DFT results

When O-site N next to Ga-site Al in indium gallium zinc oxide (P2/m, monoclinic) (Ga and Zn ordered in rows, charge +2, C1 but nearly Cs symmetry, local vibrational mode: the highest of 4 found about its light atoms, mainly a stretch of O-N) is calculated with r²SCAN (remark: its lab check passed, but had no case like this; the defect has a further local mode, which wasn't calculated), the harmonic ¹⁴N → ¹⁵N isotope shift for the defect N atom is -17.7 1/cm and the ¹⁶O → ¹⁸O isotope shift of the harmonic frequency for an O atom 1.40 Å from the defect N atom is -25.5 1/cm.
When an interstitial H atom next to Ga-site B in gallium(III) nitride (charge +1, Cs symmetry, local vibrational mode: the 7th highest of 13) is calculated with r²SCAN (remark: may lie within the host's longitudinal optical band), the ¹¹B→¹⁰B isotope shift of the harmonic frequency for the defect's B atom is 20.0 1/cm.
When an interstitial H atom next to O-site F in monoclinic hafnium dioxide (P2₁/c, monoclinic) (charge -2, at a 4-fold site of O, C1 symmetry, local vibrational mode: the 2nd highest of 3) is calculated with r²SCAN, the deuterium isotopic shift Δν in the harmonic approximation (D substituted for the defect H) is -397.7 1/cm and the ratio of harmonic wavenumbers before and after replacing the H atom in the defect with deuterium is 1.394.
When an interstitial O atom next to an interstitial O atom in 4H-carborundum (4H polytype, charge 0, Cs symmetry, local vibrational mode: the 3rd highest of 4, mostly of atoms other than the defect's O and O) is calculated with r²SCAN (remark: may lie within the host's longitudinal optical band), the change in harmonic vibrational frequency when carbon-13 replaces one carbon-12 atom 1.39 Å from the defect's oxygen is -28.5 1/cm.
We ran r²SCAN on an interstitial H atom next to Zr-site Ta in baddeleyite (zirconium oxide) (charge 0, C1 symmetry, local vibrational mode: the 2nd highest of 3) and found that its deuterium isotopic shift Δν in the harmonic approximation (D substituted for the defect H) is -342.1 1/cm and its ratio of harmonic wavenumbers before and after replacing the H atom in the defect with deuterium is 1.374.
We ran r²SCAN on O-site S next to Si-site B in α-quartz silicon dioxide (P3₂21, trigonal) (charge -1, C1 symmetry, local vibrational mode: the 2nd highest of 2, in a phonon gap) (remark: its lab check passed, but had no case like this; may lie within the host's longitudinal optical band) and found that its ¹¹B→¹⁰B isotope shift of the harmonic frequency for the defect's B atom is 22.3 1/cm.
We ran r²SCAN on O-site N next to O-site C in monoclinic gallia (charge +3, at a 3-fold site of O, C1 symmetry, local vibrational mode: the 2nd highest of 2, mainly a stretch of O-C) (remark: its lab check passed, but had no case like this; the structure may be metastable in r2SCAN) and found that its harmonic ¹⁴N → ¹⁵N isotope shift for the defect N atom is -1.1 1/cm, its harmonic vibrational frequency shift on substituting ¹³C for the defect's ¹²C is -26.2 1/cm and its ¹⁶O → ¹⁸O isotope shift of the harmonic frequency for an O atom 1.37 Å from the defect C atom is -16.0 1/cm.
We ran r²SCAN on an interstitial N atom next to Sn on a lattice site in elemental silicon (charge 0, Cs symmetry, local vibrational mode: the highest of 3) and found that its harmonic ¹⁴N → ¹⁵N isotope shift for the defect N atom is -24.1 1/cm.
We ran r²SCAN on interstitial O next to Al-site C in alpha-aluminium oxide (R3̄c, rhombohedral) (charge -1, C1 symmetry, local vibrational mode: the highest of 3, shared by the defect's O and C) (remark: its lab check passed, but had no case like this) and found that its harmonic vibrational frequency shift on substituting ¹³C for the defect's ¹²C is -47.5 1/cm and its ν_harm(¹⁸O) − ν_harm(¹⁶O) for isotopic substitution of the defect O is -43.5 1/cm.